Calculated properties

cubic perovskite calcium stannate in Pm-3m, #221 was studied in HSE06@PBE, where its theoretical smallest direct gap equals 4.478 eV.